First-principles data

Ca3MgPd3 (space group Cmcm) by r2SCAN -> CIE L* 78, a* coordinate in CIELAB color space 4, CIELAB b* 12, C* (CIELAB color) 12